## δ-TiH2 [Fm-3m], (111) face, film thickness 7.7 Å
r²SCAN results
surface energy σ: 1.3 J/m²

## orthorhombic Re2RuPtSi2 [Pmn21], (100) face, film thickness 3.9 Å
GGA-PBE results
remark: doubtful: it includes the strain energy of another functional's geometry
surface energy σ: 2.1 J/m²

## orthorhombic Zr6CN5 [Cmmm], (010) face, film thickness 6.9 Å
MACE-MPA-0 (machine-learned potential) results
surface energy σ: 1.5 J/m²

## Nb2AsP [Imm2], (010) surface, 6.8 Å film
RPBE results
remark: doubtful: it includes the strain energy of another functional's geometry
surface energy σ: 2.2 J/m²

## orthorhombic WMoSi4 [Cmmm], (010) face, film thickness 11.8 Å
GGA-PBE results
surface energy σ: 2.4 J/m²

## orthorhombic Co2PAs [Pmn21], (010) face, film thickness 15.6 Å
GGA-PBE results
remark: doubtful: it includes the strain energy of another functional's geometry
surface energy σ: 1.6 J/m²

## monoclinic AgPS3 [C2/m], (010) face, film thickness 10.1 Å
PET-MAD-S 1.6 (machine-learned potential) results
surface energy σ: 0.2 J/m²

## trigonal W2Ta [P-3m1], (10-10) face, film thickness 7.9 Å
PET-MAD-S 1.6 (machine-learned potential) results
surface energy σ: 3.6 J/m²

## trigonal Mg3Li2Au [P-3m1], (10-10) face, film thickness 16.1 Å
GGA-PBE results
remark: doubtful: it includes the strain energy of another functional's geometry
surface energy σ: 1.0 J/m²

## trigonal GaAlAsSb [P3m1], (11-20) face, film thickness 4.2 Å
MACE-MPA-0 (machine-learned potential) results
surface energy σ: 0.4 J/m²

## cubic InN, (110) face, film thickness 14.1 Å
revTPSS results
remark: doubtful: it includes the strain energy of another functional's geometry
surface energy σ: 1.4 J/m²

## Mo, (110) face, film thickness 13.4 Å
PET-MAD-S 1.6 (machine-learned potential) results
surface energy σ: 3.0 J/m²
experimental value: Mo (bcc, Im-3m): mean surface energy = 2.2 J/m²

## tetragonal YNi2B2C [I4/mmm], (100) face, film thickness 3.5 Å
r²SCAN results
remark: doubtful: it includes the strain energy of another functional's geometry
surface energy σ: 2.3 J/m²

## η-AuSn4 [Ccce], (110) face, film thickness 11.5 Å
SevenNet-0 (machine-learned potential) results
surface energy σ: 0.2 J/m²

## rhombohedral GaAlP2 [R3m], (11-20) face, film thickness 3.9 Å
r²SCAN results
remark: doubtful: it includes the strain energy of another functional's geometry
surface energy σ: 0.8 J/m²

## L10 PdAu [P4/mmm], (110) face, film thickness 6.0 Å
CHGNet 0.3.0 (machine-learned potential) results
surface energy σ: 0.8 J/m²

## monoclinic SnGe3Te4 [Cm], (010) face, film thickness 8.4 Å
GGA-PBEsol results
surface energy σ: 0.3 J/m²

## Y2C electride [R-3m], (11-20) surface, 7.2 Å film
r²SCAN results
remark: doubtful: it includes the strain energy of another functional's geometry
surface energy σ: 1.4 J/m²

## hexagonal HfSe [P-6m2], (11-20) face, film thickness 7.0 Å
DFT-LDA results
remark: doubtful: it includes the strain energy of another functional's geometry
surface energy σ: 1.7 J/m²

## rhombohedral CdHgSTe [R3m], (11-20) face, film thickness 4.4 Å
DFT-LDA results
remark: doubtful: it includes the strain energy of another functional's geometry
surface energy σ: 0.3 J/m²

## trigonal Zn3SSe2 [P3m1], (11-20) face, film thickness 6.0 Å
PET-MAD-S 1.6+D3(BJ) (machine-learned potential) results
surface energy σ: 0.6 J/m²

## trigonal Sn3SSeTe [P3m1], (11-20) face, film thickness 4.2 Å
MACE-MPA-0 (machine-learned potential) results
surface energy σ: 0.1 J/m²

## rhombohedral InGa2Al2As5 [R3m], (11-20) face, film thickness 8.2 Å
GGA-PBEsol results
remark: doubtful: it includes the strain energy of another functional's geometry
surface energy σ: 0.7 J/m²

## trigonal GaAl2N3 [P-3m1], (11-20) face, film thickness 5.8 Å
r²SCAN results
surface energy σ: 2.8 J/m²